First-principles data

| Compound | Case | Functional | Remark | Thermochemical threshold energy at 0 K [eV] |
|---|---|---|---|---|
| gas-phase dissociative ionization e⁻ + GeMe(NH2)3 → GeMe(NH2)2⁺ + NH2 + 2 e⁻ | - | CCSD(T)//ωB97X-D3(BJ) | not checked against measurements | 9.70 |
| the gas-phase ion-pair formation e⁻ + Ni(OAc)2 → Ni(OAc)⁺ + OAc⁻ + e⁻ | - | ωB97M-V//ωB97X-D3(BJ) | not checked against measurements; a ground state's spin is unsure | 8.93 |
| the gas-phase dissociative electron attachment e⁻ + RuH(CO)3 → RuH(CO)2⁻ + CO | - | r²SCAN-D4//ωB97X-D3(BJ) | not checked against measurements | -0.02 |
| the gas-phase dissociative electron attachment e⁻ + GeCl3(NMe2) → GeCl2(NMe2)⁻ + Cl | - | B2GP-PLYP-D3(BJ)//ωB97X-D3(BJ) | not checked against measurements | 0.76 |
| gas-phase dissociative ionization e⁻ + GeMe2Cl → GeMe2⁺ + Cl + 2 e⁻ | - | PBE0-D3(BJ)//ωB97X-D3(BJ) | not checked against measurements | 10.99 |
| gas-phase dissociative ionization e⁻ + WCl5(NCMe) → WCl4(NCMe)⁺ + Cl + 2 e⁻ | NCMe: acetonitrile | PBE0-D3(BJ)//ωB97X-D3(BJ) | not checked against measurements | 9.90 |
| the gas-phase dissociative ionization e⁻ + Rh(CO) → Rh⁺ + CO + 2 e⁻ | - | ωB97M-V//ωB97X-D3(BJ) | not checked against measurements; an atom's spin-orbit lowering may be too small | 9.26 |
| reaction TaH2Cl2(g) + e⁻ → TaHCl2(g) + H⁻(g) | - | B2GP-PLYP-D3(BJ)//ωB97X-D3(BJ) | not checked against measurements | 2.43 |
| the gas-phase ion-pair formation e⁻ + OsO4 → OsO3⁺ + O⁻ + e⁻ | - | B2GP-PLYP-D3(BJ)//ωB97X-D3(BJ) | not checked against measurements; spin-contaminated | 14.81 |
| gas-phase DEA reaction e⁻ + SiI → Si + I⁻ | - | r²SCAN-D4//ωB97X-D3(BJ) | not checked against measurements | 0.13 |
| Mg(OH)⁻ formation through loss of neutral OH in DEA to gaseous Mg(OH)2 | - | ωB97M-V//ωB97X-D3(BJ) | not checked against measurements | 3.51 |
| gas-phase dissociative ionization e⁻ + Ti(OEt)2 → Ti(OEt)⁺ + OEt + 2 e⁻ | - | r²SCAN-D4//ωB97X-D3(BJ) | not checked against measurements; a structure keeps a stray imaginary mode | 10.76 |
| the gas-phase dissociative ionization e⁻ + BCl2(dmp) → BCl2⁺ + dmp + 2 e⁻ | dmp: 3-dimethylaminopropyl | r²SCAN-D4//ωB97X-D3(BJ) | not checked against measurements | 12.41 |
| the gas-phase ion-pair formation e⁻ + SnH3(OiPr) → SnH3⁻ + OiPr⁺ (rearranged) + e⁻ | - | CCSD(T)//ωB97X-D3(BJ) | not checked against measurements | 7.22 |
| gas-phase dissociative ionization e⁻ + GeMeBr3 → GeBr3 + CH3⁺ + 2 e⁻ | - | B2GP-PLYP-D3(BJ)//ωB97X-D3(BJ) | not checked against measurements | 12.92 |
| gas-phase dissociative ionization e⁻ + tBuF → tBu⁺ + F + 2 e⁻ | parent molecule: tert-butyl fluoride | PBE0-D3(BJ)//ωB97X-D3(BJ) | - | 11.49 |
| gas-phase dissociative electron attachment e⁻ + W(C2Me2)(CO)4 → W(CO)4⁻ + MeC≡CMe | C2Me2: 2-butyne | ωB97M-V//ωB97X-D3(BJ) | not checked against measurements | 0.70 |
| gas-phase dissociative ionization e⁻ + InH2(NEtMe) → InH2⁺ + NEtMe + 2 e⁻ | - | PBE0-D3(BJ)//ωB97X-D3(BJ) | not checked against measurements | 9.24 |
| gas-phase dissociative ionization e⁻ + Ti(NH2)(NMe2)2 → Ti(NMe2)2⁺ + NH2 + 2 e⁻ | - | B2GP-PLYP-D3(BJ)//ωB97X-D3(BJ) | not checked against measurements | 9.79 |
| the gas-phase ion-pair formation e⁻ + RuO3 → RuO2⁺ + O⁻ + e⁻ | - | PBE0-D3(BJ)//ωB97X-D3(BJ) | not checked against measurements | 12.69 |
| electron-impact ion-pair formation from gas-phase CuFCl giving CuF⁺ and Cl⁻ | - | PBE0-D3(BJ)//ωB97X-D3(BJ) | not checked against measurements | 9.77 |
| the gas-phase dissociative electron attachment e⁻ + MoCl3(PMe3) → MoCl2(PMe3)⁻ + Cl | - | r²SCAN-D4//ωB97X-D3(BJ) | not checked against measurements; a ground state's spin is unsure | 2.86 |
| gas-phase ion-pair formation e⁻ + Rh(Me-amd)(CO)2 → Rh(CO)2⁺ + Me-amd⁻ + e⁻ | Me-amd: N,N'-dimethylacetamidinato | B2GP-PLYP-D3(BJ)//ωB97X-D3(BJ) | not checked against measurements; a ground state's spin is unsure | 10.35 |
| gas-phase EI fragmentation pathway SiF2(OH)2 + e⁻ → [SiF2(OH)]⁺ + OH + 2e⁻ | - | r²SCAN-D4//ωB97X-D3(BJ) | not checked against measurements | 14.03 |
| gas-phase dissociative electron attachment e⁻ + Mo(NtBu)F → Mo(NtBu)⁻ + F | - | PBE0-D3(BJ)//ωB97X-D3(BJ) | not checked against measurements | 5.52 |
| the gas-phase dissociative ionization e⁻ + MeCHO → HCO + CH3⁺ + 2 e⁻ | parent molecule: acetaldehyde | PBE0-D3(BJ)//ωB97X-D3(BJ) | - | 13.55 |
| reaction SnHBr3(g) + e⁻ → SnBr3⁺(g) + H(g) + 2e⁻ | - | ωB97M-V//ωB97X-D3(BJ) | not checked against measurements | 11.08 |
| gas-phase ion-pair formation e⁻ + Zn(nPr) → Zn⁺ + nPr⁻ + e⁻ | - | PBE0-D3(BJ)//ωB97X-D3(BJ) | not checked against measurements | 9.99 |
| the gas-phase dissociative electron attachment e⁻ + Mo(NMe2) → Mo + NMe2⁻ | - | PBE0-D3(BJ)//ωB97X-D3(BJ) | not checked against measurements | 1.71 |
| Rh(SiH3)(CO)⁻ formation through loss of neutral CO in DEA to gaseous Rh(SiH3)(CO)2 | - | CCSD(T)//ωB97X-D3(BJ) | not checked against measurements | 0.12 |
| the gas-phase ion-pair formation e⁻ + NbMe → Nb⁺ + CH3⁻ + e⁻ | - | ωB97M-V//ωB97X-D3(BJ) | not checked against measurements; an atom's spin-orbit lowering may be too small | 9.06 |
| the gas-phase dissociative electron attachment e⁻ + WOBr4 → WBr4 + O⁻ | - | CCSD(T)//ωB97X-D3(BJ) | not checked against measurements; some of this molecule's thresholds have a large triples correction | 4.58 |